DFT results

With r2SCAN+rVV10, we obtain for the Mössbauer hyperfine parameters of 193Ir in Pt2IrS6 in #12 an Ir Mössbauer ΔE_Q of 2.77 mm/s, an electric field gradient V_zz at Ir of 17.3 ×10²¹ V/m² and an asymmetry parameter of the electric field gradient at Ir of 0.49.

Calculations on the Mössbauer hyperfine parameters of 193Ir in CaMg3Ir in #11 with DFT (r2SCAN) yield an Ir Mössbauer ΔE_Q of 2.34 mm/s, an electric field gradient V_zz at Ir of 14.8 ×10²¹ V/m² and an asymmetry parameter of the electric field gradient at Ir of 0.38.

Calculations on the Mössbauer hyperfine parameters of 197Au in Zr2Pd2Au in #63 with DFT (r2SCAN) yield an Au Mössbauer ΔE_Q of -1.14 mm/s, an electric field gradient V_zz at Au of -10.7 ×10²¹ V/m² and an asymmetry parameter of the electric field gradient at Au of 0.06.

Calculations on the Mössbauer hyperfine parameters of 197Au in Ta3PdAu in #107 with DFT (r2SCAN) yield an Au Mössbauer ΔE_Q of -1.29 mm/s, an electric field gradient V_zz at Au of -12.2 ×10²¹ V/m² and an asymmetry parameter of the electric field gradient at Au of 0.00.

Calculations on the 193Ir Mössbauer spectrum of In6IrCl10 in P-1 with r2SCAN+rVV10 yield an Ir Mössbauer ΔE_Q of 4.52 mm/s, an electric field gradient V_zz at Ir of 29.2 ×10²¹ V/m² and an asymmetry parameter of the electric field gradient at Ir of 0.11.

With r2SCAN+rVV10, we obtain for the Mössbauer hyperfine parameters of 197Au in Cs4AuI2Br in #10 an Au Mössbauer ΔE_Q of -0.13 mm/s, an electric field gradient V_zz at Au of -1.26 ×10²¹ V/m² and an asymmetry parameter of the electric field gradient at Au of 0.05.

With DFT (r2SCAN), we obtain for the 197Au Mössbauer spectrum of Sc3AuAl2 in P4/mmm an Au Mössbauer ΔE_Q of -0.61 mm/s, an electric field gradient V_zz at Au of -5.79 ×10²¹ V/m² and an asymmetry parameter of the electric field gradient at Au of 0.00.

With DFT (r2SCAN), we obtain for the Mössbauer hyperfine parameters of 193Ir in BaRhIr2Ga4 in #166 an Ir Mössbauer ΔE_Q of -0.06 mm/s, an electric field gradient V_zz at Ir of -0.36 ×10²¹ V/m² and an asymmetry parameter of the electric field gradient at Ir of 0.00.